DFT results

Compound	Space group	Case	Theory	Remark	E − E(I41md) [meV per atom]
HfPtO4	No. 65	Cmmm symmetry prior to relaxation	DFT (LDA)	doubtful: it includes the strain energy of another functional's geometry	-25.79